Simulation summary

Rh$_3$Ni (Pm$\bar{3}$m), Zn at the Ni position, 1 of 8 replaced by PBEsol+DMFT => largest lasting magnetic moment of any d shell in the paramagnetic regime 0.351 Bohr magnetons, largest instantaneous d-shell moment m$_{inst}$ 1.302 Bohr magnetons